Formula	Space group	Case	Method	Remark	Result
KTlI₂	R3̄m, No. 166	external pressure of 2 GPa	DFT-PBEsol	-	hole conductivity effective mass (directional harmonic mean) 0.740 m_0
hcp Ar	P63/mmc	-	OFR2	doubtful	hole conductivity effective mass (directional harmonic mean) 3.908 m_0
Ga2AlP3	Cm	at 1 GPa	GLLB-SC	-	hole conductivity effective mass (directional harmonic mean) 0.360 m_0
2H-AgAlO₂	-	shear strain of +3.6% between the [112̄0] and [11̄00] directions	rMGGAC	doubtful	hole conductivity effective mass (directional harmonic mean) 2.294 m_0
PtSi₂O₄	P2₁/c, No. 14	under uniaxial strain of -1% in the [100] direction	rev-vdW-DF2	doubtful	hole conductivity effective mass (directional harmonic mean) 0.657 m_0
PbInAlF₆	P312, No. 149	-	rMS-RPBEl	doubtful: it relaxed to a cell whose proportions differ from the given one's by over 8%	hole conductivity effective mass (directional harmonic mean) 3.500 m_0
CsMg₃CdSb₃	Pmm2, No. 25	-	DFT-PBEsol	-	hole conductivity effective mass (directional harmonic mean) 0.503 m_0; Hill-averaged shear modulus GH 14.90 GPa; E_VRH 37.03 GPa; ν (Hill average) 0.243; polycrystalline P-wave velocity 3.107 km/s
Ag₅Se₂Cl	C2/m, No. 12	-	DFT-r2SCAN	-	hole conductivity effective mass (directional harmonic mean) 0.755 m_0
KLaSn₂O₆	P4/mmm, No. 123	under uniaxial strain of +2.4% in the [100] direction	DFT-PBEsol	doubtful	hole conductivity effective mass (directional harmonic mean) 1.797 m_0
YBO₂Se	Cmc2₁, No. 36	under uniaxial strain of +2.4% in the [010] direction	DFT-HSE06	doubtful	hole conductivity effective mass (directional harmonic mean) 0.683 m_0
Sc2InGa2N5	R3m	-	DFT-PBEsol	-	hole conductivity effective mass (directional harmonic mean) 0.479 m_0
Na₃AlF₆	I4/mmm, No. 139	-	TASK	doubtful	hole conductivity effective mass (directional harmonic mean) 6.004 m_0
Y2Al3InN6	P1	-	DFT-PBEsol	-	hole conductivity effective mass (directional harmonic mean) 1.755 m_0; median photon energy of the optical transitions 5.891 eV
SiN2	Pa-3	-2.4% uniaxial strain along [001]	DFT (LDA)	doubtful	hole conductivity effective mass (directional harmonic mean) 0.726 m_0
Lu₃CuSiSe₇	P6₃, No. 173	-	N12	-	hole conductivity effective mass (directional harmonic mean) 0.666 m_0
CaAt₂	P3̄m1, No. 164	+3% biaxial strain parallel to (0001), zero out-of-plane strain	r2SCAN+rVV10	-	hole conductivity effective mass (directional harmonic mean) 0.585 m_0; total energy per atom referenced to zero strain 8.312 meV per atom; mean in-plane stress (negative in compression) 0.995 GPa